First-principles data

Formula, Symmetry, Method, Net moment [μB/atom]
Li3PuO4, I4/mmm, r²SCAN+U, 0.00
Eu3NbN4, Fmm2, r²SCAN, 2.50